amorphous In-Ga-Zn oxide (In:Ga:Zn = 2:1:2), O atom (bonded to 4 In; 3.30 Å from the defect) at an O vacancy holding one H (charge -1; as H on metal; the missing O was bonded to 1 In, 1 Ga and 1 Zn; nearest metals Ga at 1.8 Å, Zn at 1.9 Å, Zn at 2.5 Å, In at 2.7 Å and Ga at 3.6 Å)
functional: r²SCAN
remark: not checked against measurements; a learned potential made the glass; it may ionize in a larger cell; metals trap two of the electrons, and in HSE06 such forms are almost never as stable as charge +1; without the cell's charged background, about 0.2 eV higher per unit of positive charge; with the core hole its sign may differ
initial-state chemical shift of the O 1s binding energy from its mean in the defect-free film: -0.16 eV
initial-state O 1s core-level binding energy shift relative to the same atom in the defect-free structure: -0.12 eV

CuAu-I ordered In0.5Ga0.5As (P-4m2), (Vac_As + Be_Ga) complex, In and Ga in alternate (001) planes (the real alloy is mostly random), charge 0, atom: In with 3 As at 2.68 to 2.75 Å and 1 In at 3.02 Å, 2.1 Å from the defect
functional: r2SCAN ΔSCF
remark: such values missed their lab check, which had only other elements; one k-point can split like atoms by about 0.3 eV
E_B(In 3d) − E_B(In 3d, perfect crystal): -0.06 eV
initial-state term of ΔE_B(In 3d) (defective minus perfect crystal): 0.04 eV
ΔE_B(In 3d) due to final-state effects (vs. the pristine host): -0.10 eV

polar Pca2_1 Hf0.5Zr0.5O2(111) slab between the (0001) faces of two ruthenium electrodes shorted together, 6 cation planes thick, ordered alloy, hcp Ru strained to fit the film, abrupt single-domain model, polarization counted from cubic fluorite, with In in place of all the outermost cations and 1/2 O removed for each outermost cation at its top interface, polarized toward the top interface, planes counted from the interface that the polarization points away from
functional: r2SCAN+rVV10
remark: not checked against measurements
PDOS of cation plane 1 at the Fermi level: 0.080 per eV per cation
PDOS of cation plane 2 at the Fermi level: 0.0046 per eV per cation
PDOS of cation plane 3 at the Fermi level: 0.00020 per eV per cation
PDOS of cation plane 4 at the Fermi level: 0.00025 per eV per cation
PDOS of cation plane 5 at the Fermi level: 0.0056 per eV per cation
PDOS of cation plane 6 at the Fermi level: 0.071 per eV per cation

alpha-quartz silica (P3221), (O_i + Zr_Si) complex, charge -1, spin 1/2, about C1 symmetry, nucleus: O with 1 Si at 1.68 Å and 1 Zr at 2.05 Å, part of the defect, 2.04 Å from the atom with the most spin
functional: HSE
site-projected net spin of p character (PAW sphere): 0.373 electrons

a regular Si-Si bond near the interface of SiO2 on Si0.5Ge0.5(001) strained to Si, 1.5 Å into the Si0.5Ge0.5 from interface 1, at a site bonded to 1 Ge + 1 O + 2 Si
functional: TASK
remark: one site in one model; the same calculation in HSE06 missed its lab check
E(0/-1) − E_V, with E_V of Si0.5Ge0.5: 0.63 eV

β-Si3N4(0001) slab with 6.0 NH2 and 6.0 NH surface sites per nm², reaction Si-N-H* + WF6 → Si-N-WF5* + HF (next cycle's ligand exchange; following N-H* + SiCl4 → N-SiCl3* + HCl and then N-SiCl3* + NH3 → N-SiCl2(NH2)* + HCl and then N-SiCl2(NH2)* + NH3 → N-SiCl(NH2)2* + HCl and then N-SiCl(NH2)2* + NH3 → N-Si(NH2)3* + HCl; the grafted Si is bonded to one NH of the surface), calculated in a cell of 1.50 square nanometers
functional: HSE06-D3(BJ)//r2SCAN+rVV10 with a ωB97M-V cluster correction
remark: r2SCAN+rVV10 missed its lab check on barriers
E_act (adsorbed reactants → TS): 1.25 eV
ΔE‡ relative to separated reactants: 0.12 eV
transition-state energy relative to the adsorbed products: 0.57 eV
overall activation energy (maximum energy increase from any state to any later state, including desorption): 1.25 eV

surface reaction Al(CH2CHCH2)(CH3)2_ads → Al(CH2CHCH2)(CH3)_ads + CH3_ads on NiAl(100), Al termination
functional: harmonic transition-state theory on rev-vdW-DF2
remark: this method missed its lab check on barriers
log10 of the forward rate constant in s⁻¹ at 200 °C: 9.4
log10 of the forward rate constant in s⁻¹ at 300 °C: 10.0
log10 of the forward rate constant in s⁻¹ at 400 °C: 10.4
log10(k_rev/s⁻¹) at 300 °C, per site at unit coverages: 5.8
log₁₀ of the surface reaction probability per collision from the gas phase at 300 °C: 0.0

LiF(100), ligand transfer F* + SiCl2(CH3)2 → Cl* + SiFCl(CH3)2, which hands Cl to a top Li atom (originally bonded to 5 F), simulation cell with a 1.18 nm² cross-section parallel to the surface
functional: rev-vdW-DF2//r2SCAN+rVV10
remark: r2SCAN+rVV10 missed its lab check on barriers; a lower path may exist; the product has a lower form
overall energy barrier, desorption included (largest energy rise from any state to any later state): 1.70 eV